Simulation summary

harmonic transition-state theory on rev-vdW-DF2 predicts that Ni–CO bond cleavage in adsorbed Ni(CO), giving Ni* + CO*, on Ni(111) (remark: this method missed its lab check on barriers; the saddle has no imaginary mode on a rigid slab) has a log10(k1/s⁻¹), forward step, T = 200 °C of 11.7, a log10(k1/s⁻¹), forward step, T = 300 °C of 11.9, a log10(k1/s⁻¹), forward step, T = 400 °C of 12.0 and a log10 of the reverse rate constant in s⁻¹ at 300 °C, per site at unit coverages of 11.4.
harmonic transition-state theory on rev-vdW-DF2 gives the reaction Ir(EtCp)(cod)* → Ir(cyclo[CCH2CH2CHCHCH2CH2CH])(EtCp)* + H* on Ir(111) precovered with 3.7 NH per nm² (1.61 nm² cell, cod: 1,5-cyclooctadiene) (remark: this method missed its lab check on clean surfaces' barriers; the search may have missed a lower arrangement of the layer; may be too fast, as any rise to the separated fragments isn't counted) a log10(k1/s⁻¹), forward step, T = 200 °C of 8.0, a log10(k1/s⁻¹), forward step, T = 300 °C of 8.9 and a log10(k1/s⁻¹), forward step, T = 400 °C of 9.5.
harmonic transition-state theory on RPBE//rev-vdW-DF2 gives CHCHCHC(a) → CCHCHC(a) + H(a) on the W(110) facet a log10(k1/s⁻¹), forward step, T = 200 °C of 7.0, a log10(k1/s⁻¹), forward step, T = 300 °C of 8.1, a log10(k1/s⁻¹), forward step, T = 400 °C of 8.9 and a log10 of the reverse rate constant in s⁻¹ at 300 °C, per site at unit coverages of 4.1.
harmonic transition-state theory on r2SCAN+rVV10//rev-vdW-DF2 predicts that MoO3(a) → MoO2(a) + O(a) on the Mo(111) facet (remark: the same calculation in rev-vdW-DF2 missed its lab check on barriers) has a log10(k1/s⁻¹), forward step, T = 200 °C of 5.2, a log10(k1/s⁻¹), forward step, T = 300 °C of 6.6, a log10(k1/s⁻¹), forward step, T = 400 °C of 7.5, a log10 of the reverse rate constant in s⁻¹ at 300 °C, per site at unit coverages of 8.1 and a log₁₀ of the surface reaction probability per collision from the gas phase at 300 °C of 0.0.
harmonic transition-state theory on optB88-vdW//rev-vdW-DF2 gives the reaction of adsorbed Al(CH3)3Cl with adsorbed RuCl3 to form adsorbed Al(CH3)2Cl and Ru(CH3)Cl3 on Ru(0001) (remark: the same calculation in rev-vdW-DF2 missed its lab check on barriers; a bond is so stretched that an adsorbate may be little more than its pieces; the barrier may be far too high, as the path may not begin at the reactant's lowest pose; the path may not begin at the reactant's pose; only an estimate, as no saddle converged) a log10 of the forward rate coefficient in s⁻¹ per surface site at 200 °C, for unit coverages of the reactants of 0.5, a log10 of the forward rate coefficient in s⁻¹ per surface site at 300 °C, for unit coverages of the reactants of 3.0 and a log10 of the forward rate coefficient in s⁻¹ per surface site at 400 °C, for unit coverages of the reactants of 4.7.
harmonic transition-state theory on optB88-vdW//rev-vdW-DF2 predicts that the reaction cyclo[CH2CHCHCHCHCH]* → C6H6* + H* on Si-terminated C49-TiSi2(021) (axes a < c < b) (remark: the same calculation in rev-vdW-DF2 missed its lab check on barriers; the surface itself rearranges) has a log10(k1/s⁻¹), forward step, T = 200 °C of 5.7, a log10(k1/s⁻¹), forward step, T = 300 °C of 7.3 and a log10(k1/s⁻¹), forward step, T = 400 °C of 8.4.
harmonic transition-state theory on optB88-vdW//rev-vdW-DF2 predicts that the reaction Co(Me-amd)* → Co* + Me-amd* on Si-terminated CoSi2(111) (Me-amd: N,N'-dimethylacetamidinate) (remark: the same calculation in rev-vdW-DF2 missed its lab check on barriers; no saddle was found on the path) has a log10(k1/s⁻¹), forward step, T = 200 °C of 2.1, a log10(k1/s⁻¹), forward step, T = 300 °C of 4.0, a log10(k1/s⁻¹), forward step, T = 400 °C of 5.4 and a log10 of the reverse rate constant in s⁻¹ at 300 °C, per site at unit coverages of 7.7.
harmonic transition-state theory on rev-vdW-DF2 gives H loss from BHN(C(CH3)(NCH3))(CH3)* to give BN(C(CH3)(NCH3))(CH3)* + H* on the Rh(111) facet (remark: this method missed its lab check on barriers) a log10(k1/s⁻¹), forward step, T = 200 °C of 12.7, a log10(k1/s⁻¹), forward step, T = 300 °C of 12.9, a log10(k1/s⁻¹), forward step, T = 400 °C of 13.0 and a log10 of the reverse rate constant in s⁻¹ at 300 °C, per site at unit coverages of 7.9.